With r2SCAN meta-GGA, we obtain for InTh2N3 (P3m1) a density of 8.63 g/cm³, an energy above competing phases of 245 meV/atom and a cohesive energy of 5.97 eV/atom.
With r2SCAN meta-GGA, we obtain for C14 Ti2Ni3Si a density of 6.71 g/cm³, an energy above competing phases of 19 meV/atom, a cohesive energy of 5.30 eV/atom and a states at Fermi level of 0.86 per eV per atom.
Calculations on AgBTe2 (I-42d) with r2SCAN meta-GGA yield a density of 6.39 g/cm³ and a cohesive energy of 3.25 eV/atom.
Calculations on Tm2CuAl (P4/mmm) with r2SCAN meta-GGA yield a density of 8.49 g/cm³, an energy above competing phases of 31 meV/atom and a states at Fermi level of 0.57 per eV per atom.
With r2SCAN+rVV10, we obtain for RaTi3Bi5 (P6/mmm) a density of 9.02 g/cm³, a cohesive energy of 3.71 eV/atom and a states at Fermi level of 0.487 per eV per atom.
Calculations on SrMn4S5 (R-3m) with r2SCAN+rVV10 yield a density of 4.11 g/cm³, an energy above competing phases of 76 meV/atom and a cohesive energy of 4.42 eV/atom.
Calculations on La4YAu2Bi (P212121) with r2SCAN+rVV10 yield a density of 8.37 g/cm³, an energy above competing phases of 70 meV/atom, a cohesive energy of 4.67 eV/atom and a states at Fermi level of 0.93 per eV per atom.
With r2SCAN meta-GGA, we obtain for Rb2Pb2Ti2O7 (P-3m1) a density of 5.10 g/cm³, an energy above competing phases of -13 meV/atom and a cohesive energy of 5.21 eV/atom.
Calculations on Ni3Pt (P2/m) with r2SCAN meta-GGA yield a density of 12.90 g/cm³, an energy above competing phases of 46 meV/atom, a cohesive energy of 4.93 eV/atom and a states at Fermi level of 1.02 per eV per atom.
Calculations on Ca2Zr5N8 (C2/m) with r2SCAN meta-GGA yield a density of 5.22 g/cm³, an energy above competing phases of 41 meV/atom and a cohesive energy of 6.47 eV/atom.
Calculations on BiCu12Cd5InGe5Te24 (C2) with HSEsol yield a density of 6.16 g/cm³ and an energy above competing phases of 31 meV/atom.
Calculations on Si5As6O25 (R3) with r2SCAN meta-GGA yield a density of 3.43 g/cm³, an energy above competing phases of 38 meV/atom and a cohesive energy of 5.03 eV/atom.